Simulation summary

Calculations on NiIn2GeO6 in R3 (calculated at 300 K) with r2SCAN+U yield a frequency at which the normalised accumulated lattice thermal conductivity for 100 nm crystallites reaches 50% of 86 1/cm and a frequency at which the normalised accumulated lattice thermal conductivity for 100 nm crystallites reaches 90% of 204 1/cm.

With r2SCAN+U and HSE06, we obtain for Sr2WMoO6 in P21/c a high-frequency dielectric constant ε_∞ of 6.46, a lattice contribution to the static dielectric constant of 12.8, a n of 2.54, an optical birefringence of 0.161, a normal-incidence reflectance below the band gap of 0.190 and an electronic polarizability volume of 20.0 Å³ per formula unit.

Calculations on CoPdO2 delafossite with r2SCAN+U yield a phonon contribution to the Helmholtz free energy (T = 50 K) of 79 meV/atom, a phonon contribution to the Helmholtz free energy (T = 100 K) of 78 meV/atom, a phonon contribution to the Helmholtz free energy (T = 200 K) of 72 meV/atom, a phonon contribution to the Helmholtz free energy (T = 298 K) of 59 meV/atom, a phonon contribution to the Helmholtz free energy (T = 600 K) of -14 meV/atom and a phonon contribution to the Helmholtz free energy (T = 1000 K) of -165 meV/atom.

With r2SCAN+U, we obtain for Ca2NbWO6 in P21/c (calculated at 300 K) a phonon thermal conductivity along the a axis of 5.3 W/m-K, a LTC along the b-axis of 5.2 W/m-K and a κ_L,c of 5.2 W/m-K.

Calculations on electron carriers in Al2Se5 in C2/m with HSE06 with spin–orbit coupling yield a maximum power factor per unit relaxation time (PF/τ) for Seebeck magnitudes ≥ 100 μV/K at 300 K of 11 ×10¹⁰ W/(m K² s).

Calculations on Sr6Y2Al4O15 in C2 with DFT (r2SCAN) yield a frequency of the most intense IR-active phonon of 779 1/cm, an IR intensity of the most intense mode of 1478 km/mol, a total integrated IR intensity of 18343 km/mol and a highest polar LO phonon frequency of 928 1/cm.

Calculations on Ruddlesden-Popper Sr3Fe2O7 with DFT (PBEsol) yield a 300 K current-weighted mean free path of conduction electrons of 5.7 nm and an absolute spin polarisation of the current of 0.0 %.

With r2SCAN with spin–orbit coupling, we obtain for electron carriers in Mg2ZnSe2S in Cmc21 a Seebeck coefficient at 300 K and a carrier concentration of 1e+18 cm⁻³ of -297 μV/K, a Seebeck coefficient at 300 K and a carrier concentration of 1e+19 cm⁻³ of -123 μV/K and a Seebeck coefficient at 300 K and a carrier concentration of 1e+20 cm⁻³ of -32 μV/K.